Q: What does RPBE on r²SCAN+rVV10 geometries give for a shorted capacitor of wurtzite Al0.67Sc0.33N (0001) between Mo(110) electrodes (8 cation planes thick, ordered alloy with zigzag chains of the rarer cation, bcc Mo strained to fit the film, single domain, with Si in place of all the outermost cations at its top interface, at the top electrode) (remark: the same calculation in r2SCAN+rVV10 missed its lab check; an interface reacted; includes any change in the interface's bonding)?
A: The Δφ_Bn on switching P from pointing toward the electrode to pointing away from it is -1.15 eV.

Task: estimate the TASK on r²SCAN+rVV10 geometries result for a shorted capacitor of polar (Pca21) Hf0.5Zr0.5O2 (001) between Mo(110) electrodes (8 cation planes thick, ordered alloy, bcc Mo strained to fit the film, abrupt single-domain model, polarization counted from cubic fluorite, with 1/2 N added for each outermost cation at its top interface, at the bottom electrode) (remark: the same calculation in r2SCAN+rVV10 missed its lab check; includes any change in the interface's bonding).
Answer: Δφ_Bn on switching P from pointing toward the electrode to pointing away from it -0.02 eV

Task: estimate the TASK on r²SCAN+rVV10 geometries result for a ferroelectric o-phase (Pca21) Hf0.5Zr0.5O2 (001) layer between two grounded W (110) contacts (8 cation planes thick, ordered alloy, bcc W strained to fit the film, abrupt single-domain model, polarization counted from cubic fluorite, with Nb in place of all the outermost cations and 1/2 O added for each outermost cation at its top interface, at the top electrode) (remark: the same calculation in r2SCAN+rVV10 missed its lab check; includes any change in the interface's bonding).
Answer: Δφ_Bn on switching P from pointing toward the electrode to pointing away from it 0.09 eV